First-principles data

compound & symmetry & case & theory & result \\
\hline
CrNi$_5$C$_2$N$_2$ & Cm, #8 & at 1.5 GPa & DFT-r2SCAN & longest N–neighbour distance in the first coordination sphere 2.059 Å; volume change -0.610 % \\
C4H4N2O3 & P-1 & at 3 GPa & HSE06+D3 & longest N–neighbour distance in the first coordination sphere 1.036 Å; volume change -10.64 % \\
Ti7C2N5 & C2/m & at 8 GPa & DFT-r2SCAN & longest N–neighbour distance in the first coordination sphere 2.137 Å; volume change -2.633 % \\
C$_{10}$H$_8$N$_2$ & P2$_1$/c, #14 & at 3 GPa & HSE06+D3 & longest N–neighbour distance in the first coordination sphere 1.168 Å; volume change -16.24 % \\
C$_{12}$H$_{10}$Cl$_2$HgN$_2$O$_4$ & P$\bar{1}$, #2 & - & HSE06+D3 & longest N–neighbour distance in the first coordination sphere 1.333 Å \\
thiourea phase I (CH$_4$N$_2$S) & - & at 1 GPa & HSE06+D3 & longest N–neighbour distance in the first coordination sphere 1.016 Å; volume change -7.473 % \\
C10H9N3 & P-1 & at 2 GPa & HSE06+D3 & longest N–neighbour distance in the first coordination sphere 1.448 Å; volume change -11.83 % \\
C$_3$Cl$_3$N$_3$ & C2/c, #15 & at 8 GPa & HSE06+D3 & longest N–neighbour distance in the first coordination sphere 1.320 Å; volume change -27.36 % \\
C6H12AgN2O8 & P-1 & -2.4% (001) biaxial strain & r2SCAN+D3(BJ) & longest N–neighbour distance in the first coordination sphere 1.344 Å; strain perpendicular to the (001) plane 2.898 % \\
C$_{14}$H$_{14}$N$_4$O$_6$ & P$\bar{1}$, #2 & at 2 GPa & HSE06+D3 & longest N–neighbour distance in the first coordination sphere 1.102 Å; volume change -8.670 % \\
MnNF & Pmn2$_1$, #31 & at 2 GPa & DFT-r2SCAN & longest N–neighbour distance in the first coordination sphere 1.828 Å; volume change -1.276 % \\
C$_6$H$_5$FN$_2$ & P$\bar{1}$, #2 & at 6 GPa & r2SCAN+D3(BJ) & longest N–neighbour distance in the first coordination sphere 1.362 Å; volume change -20.77 % \\
Mg4Mo3WN8 & Imm2 & -3% biaxial strain in the (001) plane & DFT-r2SCAN & longest N–neighbour distance in the first coordination sphere 2.147 Å; strain perpendicular to the (001) plane 1.451 % \\
C$_{18}$H$_8$N$_4$Te$_2$ & C2/m, #12 & +2% biaxial strain in the (001) plane & r2SCAN+D3(BJ) & longest N–neighbour distance in the first coordination sphere 1.364 Å; strain perpendicular to the (001) plane -0.744 % \\
C$_2$H$_7$N$_3$O$_2$ & P$\bar{1}$, #2 & at 1 GPa & HSE06+D3 & longest N–neighbour distance in the first coordination sphere 1.444 Å; volume change -3.879 % \\
C5H11NO2 & P21/c & at 4 GPa & r2SCAN+D3(BJ) & longest N–neighbour distance in the first coordination sphere 1.017 Å; volume change -17.27 % \\
β-Y$_2$NCl$_3$ & - & +2.4% uniaxial strain along [010] & DFT-r2SCAN & longest N–neighbour distance in the first coordination sphere 2.317 Å; mean transverse strain ε$_{trans}$ -0.774 % \\
Zn$_3$CdGa$_2$N$_2$O$_4$ & P1, #1 & +1.5% uniaxial strain along [100] & DFT-r2SCAN & longest N–neighbour distance in the first coordination sphere 2.180 Å; mean transverse strain ε$_{trans}$ -0.420 % \\